First-principles data

Calculations on Ba3O9Ta2Zn in P-3m1, no. 164 with TASK yield a calculated offset of the lowest direct gap above the band gap from the TASK meta-GGA of 0.17 eV.